DFT results

At the PBEsol level, the (010) ordered Cd0.8Zn0.2S surface (Imm2) (thickness t = 10.2 Å) shows an electron affinity (EA) of 4.30 eV.

At the MS0 level, the (010) rubidium tin trichloride surface (Amm2) (thickness t = 7.6 Å) (remark: doubtful: the cells may differ in a second way, such as a distortion that only some of them made, so their differences needn't come from the stated change) shows an electron affinity (EA) of 2.65 eV.

According to r²SCAN+D3(BJ), the (010) copper(III) oxide surface (Fdd2) (thickness t = 8.9 Å) has an electron affinity (EA) of 6.74 eV.

At the HISS level, the (001) ordered Sn0.25Ge0.75 surface (Cmcm) (H-passivated thin film, t = 6.3 Å) (remark: doubtful: this k-mesh is coarse for a metal) shows an electron affinity (EA) of 3.14 eV.

According to HSE06, the (001) surface of K2TlBr3 (Immm) (7.0 Å film) has an electron affinity (EA) of 1.27 eV.

At the r²SCAN+D3(BJ) level, the (010) Au2ORb4 surface (C2/m) (thickness t = 6.5 Å) shows an electron affinity (EA) of 1.58 eV.

At the PBEsol level, the (11-20) C2ScSe2Y3 surface (P3m1) (thickness t = 9.1 Å) shows an electron affinity (EA) of 3.53 eV.

At the HSE06 level, the (110) surface of HfZrO4 (I41/amd) (5.3 Å film) shows an electron affinity (EA) of 1.49 eV.

At the MS1 level, the (100) dicopper tin trisulfide surface (Cmc21) (thickness t = 11.4 Å) shows an electron affinity (EA) of 4.44 eV.

According to HISS, the (001) surface of LuVO4 (P2/c) (10.1 Å film) has an electron affinity (EA) of 4.58 eV.

At the r2SCAN level, the (100) Ag3KTe2 surface (C2/m) (thickness t = 15.7 Å) shows an electron affinity (EA) of 3.58 eV.

According to MS-PBEl, the (110) AgC2Rb surface (P4/mmm) (thickness t = 18.9 Å) has an electron affinity (EA) of 2.12 eV.